DFT (r2SCAN) gives the Sr-Mg-Pt compound SrMg₉Pt₂ (I4₁/amd) a reflectance (450 nm) of 66 %, a reflectance (550 nm) of 72 %, a reflectance (633 nm) of 74 % and a reflectance (650 nm) of 74 %.

DFT (r2SCAN) gives the Zr-Mn-In compound Zr₃Mn₂In₃ (P6̄2m) a reflectance (450 nm) of 47 %, a reflectance (550 nm) of 49 %, a reflectance (633 nm) of 53 % and a reflectance (650 nm) of 55 %.